DFT results

Q: What does r²SCAN give for bct Si in I4/mmm?
A: The calculated energy gap is 0.39 eV.
In the lab, Si (Fd-3m) shows a band gap of 1.11 eV (300 K).

Q: What does HSE06 give for GaCa2IO6 in R3?
A: The volume is 15.0 Å³ per atom.

Task: estimate the r²SCAN result for NbTi2C2Si in P-6m2.
Answer: calculated density 5.415 g/cm^3, average nearest-neighbor distance 2.235 Å, lattice parameter a 3.104 Å, lattice parameter c 17.69 Å and mean distance d_avg of the 3 nearest atoms from the Nb site 2.174 Å

Q: What does PBEsol+DMFT give for FeInB2O6 in R-3 (remark: not the ground state)?
A: The maximum PM-phase persistent d-shell moment is 4.736 μ_B and the largest instantaneous d-shell magnetic moment is 4.760 μ_B.

Task: estimate the PBEsol result for YNa2SbTe4 in P2/m.
Answer: wavenumber of the lowest-lying optical phonon at the Brillouin zone centre (negative if imaginary) 39.19 cm-1

Q: What does r²SCAN give for CaCd2Zn2S5 in R3m (remark: without LO-TO splitting)?
A: The maximum zone-center phonon frequency (no LO-TO splitting) is 365 cm-1.

Task: estimate the PBEsol result for PdMoZrHf in P4mm.
Answer: wavenumber of the lowest-lying optical phonon at the Brillouin zone centre (negative if imaginary) 88.90 cm-1, ρph(300 K) in the ab plane 19.51 μΩ-cm, c-axis resistivity due to electron-phonon scattering at 300 K 23.57 μΩ-cm, dimensionless electron–phonon coupling λel-ph 0.392 and electronic mean free path ℓ at 300 K 7.168 nm

Q: What does PBEsol give for Sr3Ra3S5O in Cm?
A: The incompressibility is 32 GPa.

Q: What does LDA give for Y4C2SSe in P-6m2?
A: The density of states N(E) averaged over approximately EF ± 0.2 eV is 0.070 states/eV per atom.

Q: What does TM give for Ti2Nb4CN5 in P3m1?
A: The density of states N(E) averaged over approximately EF ± 0.4 eV is 0.424 states/eV per atom, the spin polarization near the Fermi level is 6.76 % and the maximum atom-resolved spin moment is 0.518 μ_B.

Q: What does MGGAC give for L12 Pt3Ti in Pm-3m (under uniaxial strain of -2% in the [111] direction)?
A: The density of states N(E) averaged over approximately EF ± 0.2 eV is 0.338 states/eV per atom and the mean carrier speed at the Fermi energy is 2.796 10⁵ m/s.

Task: estimate the AM05 result for AgH3N3C3O3Cl in R3m (remark: doubtful).
Answer: hole effective mass (harmonic mean over directions) 8.906 m₀